Simulation summary

We ran DFT (r2SCAN) on Sr4Zn6F19 [I23] and found that its permittivity at 633 nm (ε1) is 1.2 and its permittivity at 633 nm (ε2) is 0.13.
When LaYAu2Ge2 [P3m1] is calculated with DFT (r2SCAN), the mean Bader charge (La) is 1.61 e, the mean Bader charge (Y) is 1.81 e, the mean Bader charge (Au) is -1.16 e and the mean Bader charge (Ge) is -0.55 e.
When MnAuGa [Immm] is calculated with DFT (r2SCAN), the states at the Fermi level per eV per atom of its element (Mn 3d) is 0.28, the states at the Fermi level per eV per atom of its element (Au 5d) is 0.056, the states at the Fermi level per eV per atom of its element (Ga 4s) is 0.049 and the states at the Fermi level per eV per atom of its element (Ga 4p) is 0.22.
When TiRhIrIn [F-43m] is calculated with DFT (r2SCAN), the interband ε2 (3 eV) is 29 and the interband ε2 (5 eV) is 9.0.
We ran DFT (r2SCAN) on RbZn2(SeO3)2(OH) [P-1] and found that its elastic constant (C11) is 39.0 GPa, its elastic constant (C12) is 14.2 GPa, its elastic constant (C13) is 17.9 GPa, its elastic constant (C22) is 37.1 GPa, its elastic constant (C23) is 18.0 GPa and its elastic constant (C33) is 47.8 GPa.
When MgMnGeO4 [Pnma] is calculated with r2SCAN+U, the electron mass (along c) is 0.36 m_e, the electron mass (along b) is 0.40 m_e and the electron mass (along a) is 0.41 m_e.
When Fe2GeP [P2_1/c] is calculated with DFT (r2SCAN), the nearest neighbours (Fe–P) is 2.22 Å and the nearest neighbours (Fe–Ge) is 2.41 Å.
When Fe3CoP2 [Pmc2_1] is calculated with DFT (r2SCAN), the states at the Fermi level is 0.18 per eV per atom.